Q: What does HSEsol give for a Sc-on-Ge substitution in rutile GeO2 (P42/mnm) (most favourable atomic arrangement for each defect charge) (remark: the supercell may bias an open shell's anisotropy; not checked against measurements)?
A: The slope of the formation energy with tensile biaxial strain in the (001) plane (charge 0) is -166 meV/% and the slope of the formation energy with tensile strain under uniaxial stress along [100] (charge 0) is -43 meV/%.

Task: estimate the HSE06 at r2SCAN's lattice result for Cu on Zn's site next to interstitial Li in wurtzite ZnO (P63mc) (charge 0, Cs symmetry, local vibrational mode: the 3rd highest of 7) (remark: its lab check passed, but had no case like this).
Answer: harmonic wavenumber 637 cm-1

Q: What does r2SCAN+rVV10//rev-vdW-DF2 give for the reaction ZrCpCl2* → ZrCpCl* + Cl* on Al-terminated D023-ZrAl3(110) (remark: the same calculation in rev-vdW-DF2 missed its lab check)?
A: The activation barrier from the adsorbed reactant is 0.45 eV.

Task: estimate the rev-vdW-DF2 result for the reaction SiHCl3* → SiHCl2* + Cl* on Si-terminated PtSi(011) (axes b < a < c) precovered with 3.8 PF3 per nm² (lateral cell area: 1.58 nm²) (remark: the layer has a lower arrangement that the search missed; the barrier may be too high, as the path starts above the reactants' lowest state; the layer rearranges into a higher form than its reference, and a lower one may exist; the saddle is mainly another motion than the bond's breaking).
Answer: Si-Cl distance in the transition state (breaking bond) 2.11 Å, magnitude of the transition state's imaginary frequency (rigid slab) 104 cm-1, net Bader charge on the adsorbate in the transition state -0.23 e and zero-point correction to the forward barrier -0.02 eV

Q: What does RPBE//r2SCAN+rVV10 give for the etch step (*O)Si(CH3)3 + HF(g) + NH3(g) → *OH + NH3(g) + SiF(CH3)3(g) (HF breaking the last Si-O back bond, with NH3 as the proton's relay) on α-cristobalite SiO2(101) surface with 2.4 trimethylsiloxy groups/nm² and 2.4 OH/nm² (A = 1.63 nm² per surface cell) (remark: r2SCAN+rVV10 missed its lab check on barriers)?
A: The activation barrier (from the adsorbed state) is 1.19 eV, the transition-state energy (relative to the separated reactants) is 0.67 eV, the reverse barrier (from the adsorbed products) is 2.25 eV and the overall barrier (largest rise from any state to a later one, desorption included) is 1.19 eV.

Q: What does HISS give for a Si dangling bond backed by three Si atoms near the interface of SiO2 on Si0.75Ge0.25(001) under strain to Si (0.8 Å into the Si0.75Ge0.25 from interface 2, total charge +1, reaction: Si-F → bare Si + F in a nearby bond) (remark: one path at one site in one model; the products have a lower arrangement; not checked against measurements)?
A: The energy of the final state relative to the neutral passivated site alone and a hole at the valence edge of Si0.75Ge0.25 is 1.71 eV.

Task: estimate the r2SCAN on r2SCAN+rVV10 geometries result for a Si atom (in SiH2; bonded to 2 H, and to 2 O of the surface) of reacted SiH2 (turned into H3OSi (with OH from the slab, on O)) on amorphous HfO2 with 6.7 OH groups/nm² (surface coverage 0.84 nm⁻²) (remark: one small patch, and a learned potential made the glass; other products may be lower; less sure, as electrons probably drifted into a level that the hole pulls down).
Answer: Bader charge of Si (with the core hole, counting its charge) 2.60 e and adsorbate's gain of Bader electrons with the core hole (which overstates the charge transfer) 0.54

Task: estimate the r²SCAN result for an O atom (bonded to 1 In, 1 Ga and 1 Zn; 3.29 Å from the defect) at interstitial H (charge +1; as a hydroxyl; nearest metals Ga at 2.3 Å, In at 2.6 Å, Ga at 2.8 Å, Ga at 2.8 Å and Ga at 2.9 Å) in amorphous multicomponent oxide with In, Ga and Zn cations in a mole ratio of 1:2:1 (remark: not checked against measurements; a learned potential made the glass; without the cell's charged background, about 0.2 eV higher per unit of positive charge; with the core hole its sign may differ).
Answer: initial-state O 1s binding-energy shift (relative to its element's mean in the defect-free film) -0.01 eV and initial-state O 1s binding-energy shift (relative to the same atom without the defect) 0.14 eV

Task: estimate the PBEsol on HSE06 geometries result for Ag on Zr's site in monoclinic ZrO2 (P21/c) (charge +2, spin 1/2, about C1 symmetry, nucleus: O with 3 Zr at 2.07 to 2.13 Å, 2.67 Å from the atom with the most spin) (remark: a lower, rearranged state exists; the sign means little, as η is near 1).
Answer: quadrupole coupling eQVzz/h of ¹⁷O -1.15 MHz

Q: What does BEEF-vdW on rescaled rev-vdW-DF2 geometries give for Pd substituting for one Rh atom at a depth of 1.2 Å in Rh(110) (remark: the same calculation in rev-vdW-DF2 missed its lab check on pure metals)?
A: The substitution energy (Pd taken from solid Pd, Rh returned to solid Rh) is 0.21 eV and the segregation energy (from the like site 5.2 Å deep, negative if this site is favored) is -0.09 eV.

Q: What does HSE06 ΔSCF on r2SCAN+rVV10 geometries give for a C atom (bonded to 3 H and N; C-N 1.50 Å; one of 3 alike) of intact adsorbed Hf(NEtMe)4 on bare (0001) face of beta-Si3N4 (surface coverage 0.67 nm⁻²) (remark: not checked against measurements; the surface is metastable, as it has a lower form; partly dissociated, with a bond stretched by over 18%)?
A: The core-level C 1s binding-energy shift (relative to C bonded to 3 H and N in gaseous Hf(NEtMe)4, a mean over 4 such atoms) is 0.37 eV.

Q: What does HSE give for a Ca-on-Y substitution in bixbyite O3Y2 (charge 0, spin 1/2, on the Y site with 6 O at a mean 2.28 Å, about C1 symmetry, nucleus: O with 4 Y at 2.25 to 2.33 Å, 2.84 Å from the atom with the most spin) (remark: a lower, rearranged state exists)?
A: The isotropic ¹⁷O hyperfine coupling a is -7.01 MHz, the axial ¹⁷O hyperfine coupling b (A∥ = a + 2b) is -10.0 MHz, the net spin on the atom (in its Voronoi cell) is 0.057 electrons, the net s spin on the atom (in its PAW sphere) is 0.001 electrons and the net p spin on the atom (in its PAW sphere) is 0.053 electrons.

Task: estimate the r2SCAN+rVV10 result for bare 2×2-reconstructed Si(111) containing adatoms and rest atoms, following bromine adsorption to 11.7 × 10¹⁴ cm⁻² (A = 1.53 nm² per surface cell) (remark: a rebuilt layer, which a real surface needn't reach; from a provisional projection; this coverage is unstable against its neighbours, or a lower structure was missed).
Answer: mean ICOHP of the intact back bonds to Si before the modification (surface Si bonded to 1 Br of the added atoms) -5.14 eV and mean ICOHP of the intact back bonds to Si after the modification (surface Si bonded to 1 Br of the added atoms) -5.43 eV

Task: estimate the ωB97M-V/SMD//B3LYP-D4 result for SiH(GeH3)(OH)-H + H2O (aqueous Si-H cleavage, SiGe cluster model) (alternative direct route with no adduct rather than the lowest route found, in neat water with 3 additional explicit waters) (remark: this method missed its lab check).
Answer: Gibbs energy barrier at 25 °C (largest rise from the reactants or any minimum reached first) 109.9 kJ/mol

Task: estimate the HSE06+rVV10 on r2SCAN+rVV10 geometries result for a single Nb atom adsorbed on a free-standing 1H-MoS2 monolayer containing one substitutional Re at one Mo site (remark: not checked against measurements; assumes that the spin changes freely).
Answer: barrier to pass through the sheet from where it lands 0.49 eV

Q: What does DLPNO-CCSD(T)/CBS//B3LYP-D4 plus ωB97M-V/SMD solvation give for the Si(SiH3)F2-H + ClO⁻ reaction (aqueous Si-H oxidation, cluster model of Si) (extra explicit H2O: 3, etchant: 1 mol/L, path: alternative to lowest found, mechanism: multistep oxidation) (remark: this method missed its lab check; rough, as a constrained structure stands in for a saddle; only the oxidant's O transfer was searched, and its Cl transfer may be much faster)?
A: The Gibbs energy barrier at 25 °C (largest rise from the reactants or any minimum reached first) is 45.9 kJ/mol.

Task: estimate the HSE result for a Ga-on-Hf substitution next to an Y-on-Zr substitution in HfO4Zr (Pc) (alloy with ordered site occupancies, energetically preferred defect structure taken separately for each charge) (remark: the pair may not be bound; not checked against measurements).
Answer: relaxation volume (charge -2, Fermi level at the valence band top) 6.8 Å³, relaxation volume (charge -2, Fermi level at the conduction band bottom) 3.3 Å³, slope of the formation energy with tensile biaxial strain in the (001) plane (charge -2, Fermi level at the valence band top) -104 meV/% and slope of the formation energy with tensile strain under uniaxial stress along [100] (charge -2, Fermi level at the valence band top) -7 meV/%

Task: estimate the PBEsol + Landauer transport result for O at the Σ5 (001) twist grain boundary in fcc Ir (substituting for Ir, 2.71 solute atoms per nm²) (remark: the same calculation in r2SCAN missed its lab check on pure metals' clean boundaries; may not be converged).
Answer: specific resistance added to the clean boundary's 0.181 fΩ m², specific resistance 0.782 fΩ m², mean electron reflection probability 61.5 % and Landauer conductance per area 0.7857 ×10¹⁵ S/m²

Task: estimate the r²SCAN result for a-In2O3:O_i (at a site where it rests at charge 0 as a peroxide ion, with O bonded to In at 2.20 Å, In at 2.49 Å, In at 2.58 Å, In at 2.65 Å, and O bonded to In at 2.21 Å, In at 2.27 Å, In at 2.31 Å, Fermi level at the conduction band minimum, against ½O2) (remark: a learned potential made the glass; not checked against measurements, and a related check on crystals missed; one site in one model).
Answer: formation energy (charge -2) -0.13 eV

Q: What does r2SCAN on r2SCAN+rVV10 geometries give for a C atom (in C2H5Zn; bonded to 2 H, C and Zn) of the adsorbed product of the step ZnEt2 → ZnEt* + Et* on bare Co(0001) (coverage 1.19 per nm²) (remark: the product may have lower forms; the hole is probably overscreened in this small cell)?
A: The Bader charge of C (with the core hole, counting its charge) is -1.10 e and the adsorbate's gain of Bader electrons with the core hole (which overstates the charge transfer) is 0.73.

Q: What does r2SCAN+rVV10 on rescaled rev-vdW-DF2 geometries give for Rh substituting for one W atom at a depth of 4.4 Å in W(110) (remark: the same calculation in rev-vdW-DF2 missed its lab check on pure metals)?
A: The substitution energy (Rh taken from solid Rh, W returned to solid W) is 0.96 eV.

Task: estimate the PBE0-D3(BJ)/SMD//B3LYP-D4 result for Si-O bond breaking by F⁻ in the water-solvated Si(CH3)F2-OSiH3 cluster model of a low-dielectric-constant organosilicate (3 added explicit waters, c(etchant) = 1 mol/L, along the associative path) (remark: this method missed its lab check; the change with temperature is unreliable; rough, as its top isn't a saddle).
Answer: log10 of the Eyring rate per bond in s⁻¹ (80 °C, 1 mol/L of etchant) 0.1

Task: estimate the rev-vdW-DF2 result for an ordered monolayer of the carboxylic acid C5H10O2 (R-COOH → RCOO* + ½ H2, R = butyl) on bare Pt(111) (4.28 molecules per nm², 2 per cell).
Answer: number of gauche bonds in the tails 0 per cell, mean number of bonds to the surface 2 per molecule and mean bond length from the molecule's O to the surface's Pt 2.11 Å

Task: estimate the HSE06 on r2SCAN geometries result for a Ga atom (bonded to 4 O; 3.57 Å from the defect) (the lower in coupling of 2 such) at an O vacancy (charge 0; the missing O was bonded to 2 In and 1 Zn; nearest metals In at 1.7 Å, In at 1.9 Å, Zn at 2.0 Å, Zn at 2.9 Å and Ga at 3.6 Å) in amorphous multicomponent oxide with In, Ga and Zn cations in a mole ratio of 2:1:2 (remark: such values missed their lab check; a learned potential made the glass).
Answer: quadrupole coupling C_Q of ⁷¹Ga -17.1 MHz

Task: estimate the PBEsol + harmonic transition-state theory on rescaled r2SCAN geometries and vibrations result for diffusion of interstitial F in MoP (P-6m2) (slowest axis, ∥ (001) plane) (remark: not checked against measurements).
Answer: log10 of the diffusivity in m²/s (100 °C) -35.7, log10 of the diffusivity in m²/s (400 °C) -22.3, log10 of the diffusivity in m²/s (800 °C) -16.1, activation energy of diffusion (Arrhenius slope at 400 °C) 2.22 eV and log10 of the diffusion prefactor D0 in m²/s (400 °C) -5.7

Q: What does r²SCAN give for an O atom (bonded to 2 Ga and 1 Zn at 1.85 to 2.00 Å) (the lower in coupling of 2 such) in amorphous Ga-Zn oxide (Ga:Zn = 2:1) (defect-free, quenched sample 8) (remark: such values missed their lab check; a learned potential made the glass; the sign means little, as η is near 1)?
A: The quadrupole coupling C_Q of ¹⁷O is 5.00 MHz and the field-gradient asymmetry η is 0.99.

Task: estimate the RPBE ΔSCF on r2SCAN+rVV10 geometries result for a C atom (in C4H10AlO; bonded to 3 H and C; one of 2 alike) of the adsorbed product of the step N-H* + AlMe2(OiPr) → N-AlMe(OiPr)* + CH4 on TiN(111) with NH adsorbed at 100% of the lattice positions that the next N atoms would occupy (surface coverage 1.08 nm⁻²) (remark: not checked against measurements; an idealized termination; the product may have lower forms; the hole is probably overscreened in this small cell).
Answer: core-level C 1s binding-energy shift (relative to C bonded to 3 H and C in gaseous AlMe2(OiPr), after adding the adsorbate-free surface's work function) -2.02 eV

Task: estimate the LAK on r2SCAN geometries result for an O atom (bonded to 4 In; 3.11 Å from the defect) at an O vacancy with one H 2.8 Å away (charge -1; as H on metal; the missing O was bonded to 2 In, 1 Ga and 1 Zn; the metals nearest to the vacant site are In at 1.5 Å, In at 2.1 Å, Zn at 2.2 Å, Ga at 2.2 Å and Ga at 3.4 Å) in amorphous multicomponent oxide with In, Ga and Zn cations in a mole ratio of 3:1:2 (remark: such values missed their lab check; a learned potential made the glass; metals trap two of the electrons, and in HSE06 such forms are almost never as stable as charge +1).
Answer: quadrupole coupling C_Q of ¹⁷O 1.78 MHz

Q: What does HSE06 + transition-state theory with r2SCAN prefactors give for H at an interstitial site in amorphous In-Ga oxide (In:Ga = 1:5 at. ratio) (average over sites) (remark: a learned potential made the glass; not checked against measurements; leaves out hops that are too fast for the theory, which lowers the mean)?
A: The log10 of the lowest-barrier hop's rate per second (charge +1, the proton moves to another O, at 100 °C) is 3.4.

Task: estimate the G0W0@ωB97X-D3(BJ)//ωB97X-D3(BJ) result for gaseous IrO2(OH)2 (name: dihydroxodioxoiridium) (remark: not checked against measurements).
Answer: binding energy of occupied level 13 (counted from the highest, with levels of like energy grouped) 16.5 eV, binding energy of occupied level 14 (counted from the highest, with levels of like energy grouped) 16.7 eV, binding energy of occupied level 15 (counted from the highest, with levels of like energy grouped) 17.5 eV, binding energy of occupied level 16 (counted from the highest, with levels of like energy grouped) 18.9 eV, binding energy of occupied level 17 (counted from the highest, with levels of like energy grouped) 29.5 eV and binding energy of occupied level 18 (counted from the highest, with levels of like energy grouped) 30.3 eV

Q: What does harmonic transition-state theory on r2SCAN+rVV10//rev-vdW-DF2 give for the reaction Al(N(CH3)2)2(Cp)* → Al(N(CH3)2)2* + (Cp)* on Al/Cu-terminated η2-CuAl(001) (axes b < c < a) (remark: the same calculation in rev-vdW-DF2 missed its lab check on barriers; an adsorbate's ring lies on the surface, and has nearly left its metal; the barrier may be too low, as DFT didn't follow the whole path)?
A: The log10 of the forward rate constant in s⁻¹ (200 °C) is 6.0, the log10 of the forward rate constant in s⁻¹ (300 °C) is 7.6 and the log10 of the forward rate constant in s⁻¹ (400 °C) is 8.6.

Q: What does r2SCAN+rVV10 give for a bilayer of WSiGeN4 (N-Si-N-W-N-Ge-N from the bottom) on WSi2N4 with its upper layer shifted 5/12 of the cell's long diagonal from AbBcBbA AcCbCcA stacking (sites lettered from the bottom, anions in capitals, strained to a common lattice, AbBcBbA BaAcAaB is at 1/3) (remark: not checked against measurements)?
A: The energy relative to AbBcBbA BaAcAaB stacking is 15.76 meV per unit cell, the interlayer spacing between the facing atomic planes is 2.961 Å and the electrostatic potential step (vacuum above minus below) is -553.7 mV.